Pt₂TiS₂Se₄ (P-3m1, trigonal) by TPSS => computed band gap 0.0 eV